## an O vacancy in amorphous InGaZnO4, 64 sampled sites that can trap electrons, Fermi level at the conduction band minimum
DFT-r2SCAN results
remark: a learned potential made the glass; not checked against measurements
share of sites whose stable charge is +2: 84 %
share of sites whose stable charge is 0: 16 %